First-principles data

Task: estimate the LDA result for WMoO6 (P4/nmm) (remark: doubtful: it includes the strain energy of another functional's geometry).
Answer: E_f -2.35 eV per atom

Q: What does PBE give for O4RuTa (Cmmm)?
A: The mass density is 8.304 g cm⁻³, the ⟨dNN⟩ is 2.011 Å, the a-axis length is 6.682 Å, the b-axis length is 6.734 Å, the length of lattice vector c is 3.075 Å and the average distance from the Ru site to its 6 nearest neighbors is 2.049 Å.

Q: What does LDA give for AsIn4PSb2 (C2)?
A: The a-axis length is 8.781 Å, the b-axis length is 12.31 Å, the length of lattice vector c is 6.211 Å, the mass density is 5.657 g cm⁻³ and the ⟨dNN⟩ is 2.616 Å.

Task: estimate the PBE result for CrMoO6 (P4/mmm).
Answer: E_f -1.54 eV per atom

Task: estimate the PET-MAD-S 1.6 (machine-learned potential) result for BiLa2Sb3 (Aem2) (-1% biaxial strain in the (001) plane).
Answer: volume 31.0 Å^3/atom

Q: What does PBE give for CoAgSn2 (Pmn21)?
A: The mass density is 8.389 g cm⁻³, the ⟨dNN⟩ is 2.648 Å, the a-axis length is 3.330 Å, the b-axis length is 6.872 Å, the length of lattice vector c is 6.994 Å and the average distance from the Sn site to its first coordination shell is 2.584 Å.

Task: estimate the PBE result for GeZr (Cmcm).
Answer: volume 21.6 Å^3/atom

Task: estimate the PBE+U result for Pb2HfMnO6 (P4mm).
Answer: E_f -2.30 eV per atom